First-principles data

According to rev-vdW-DF2, orthorhombic WNbRe₂Te₈ (Imm2) has a calculated bandgap energy of 0.00 eV.
According to PET-OMat-S (machine-learned potential), orthorhombic NiMnSb₂O₈ (Cmmm) (remark: without LO-TO splitting) has an ω_max(Γ) of 704 cm^-1.